Computed values

Within MACE-MPA-0 (machine-learned potential), orthorhombic CrMnTe2 in Pmma (optimized starting from Pmc2_1) is found to have a relative energy E_rel (reference: Pmma structure) of 0.000 meV per atom.